{"formula": "α-quartz SiO2", "sg": "P3221", "case": "C on O's site next to interstitial Cu, charge 0, spin 1/2, about C1 symmetry, nucleus: Si with 3 O at 1.63 to 1.65 Å and 1 C at 1.76 Å, 1.76 Å from the atom with the most spin, mean of 2 alike", "xc": "PBEsol on HSE06 geometries", "net spin within the atom's Voronoi cell [electrons]": 0.027}